HSE06 on r²SCAN geometries predicts that a Ga atom (bonded to 4 O at 1.83 to 1.88 Å) (the 5th highest in coupling of 5 such) in a-InGaZnO (In:Ga:Zn = 2:3:1) (defect-free, quenched sample 3) (remark: such values missed their lab check; a learned potential made the glass) has a ⁷¹Ga quadrupolar coupling constant C_Q of -11.7 MHz.

r²SCAN gives a Ga atom (bonded to 4 O; 3.41 Å from the defect) at interstitial H (charge -1; as H on metal; nearest metals Zn at 1.6 Å, Zn at 1.6 Å, Ga at 2.7 Å, Ga at 3.0 Å and Ga at 3.4 Å) in amorphous ternary oxide containing gallium and zinc in a mole ratio of 1 to 1 (remark: such values missed their lab check; a learned potential made the glass; usually not the lowest form at this charge; includes a lasting rearrangement of the glass; the sign means little, as η is near 1) a ⁷¹Ga quadrupolar coupling constant C_Q of -5.6 MHz and a η (EFG) of 0.95.

HSE06 on r²SCAN geometries gives a Ga atom (bonded to 4 O; 2.38 Å from the defect) at an O vacancy with one H 2.4 Å away (charge -1; as H on metal; the missing O was bonded to 4 Ga; the metals nearest to the vacant site are Ga at 1.2 Å, Ga at 1.5 Å, Ga at 3.2 Å, Ga at 3.4 Å and Ga at 3.4 Å) in amorphous Ga2O3 (remark: such values missed their lab check; a learned potential made the glass; metals trap two of the electrons) a ⁷¹Ga quadrupolar coupling constant C_Q of 19.0 MHz.

r²SCAN predicts that a Ga atom (bonded to 4 O at 1.81 to 1.91 Å) in amorphous ternary oxide containing indium and gallium in a mole ratio of 1 to 5 (defect-free, quenched sample 8) (remark: such values missed their lab check; a learned potential made the glass) has a ⁷¹Ga quadrupolar coupling constant C_Q of -15.3 MHz and a η (EFG) of 0.89.